baddeleyite-type HfO₂, C substitutional on O, O site surrounded by 3 Hf atoms averaging 2.08 Å away, m_tot(q = +3) = 1 μB, m_tot(q = +2) = 0 μB
functional: DFT-HSE06
remark: it has rearranged away from the named sites; one charge is never the lowest (negative U); the spin is unsure; such values missed their lab check
FWHM at 0 K of the luminescence from electron capture by a centre of charge +3: 0.53 eV